DFT results

crystal	space group	system	theory	remark	formation energy [eV atom⁻¹]
Fe2SeTe	Pmmn	-	GGA-PBEsol	-	-0.1
RuFeCl6	R3	-	DFT-LDA	doubtful: it includes the strain energy of another functional's geometry	-0.8
SrTi2B2O7	R32	-	SevenNet-0 (machine-learned potential)	-	-2.7
SnGeSe2	Pmc21	sheet, 1 layer	optB88-vdW	doubtful: it includes the strain energy of another functional's geometry	-0.2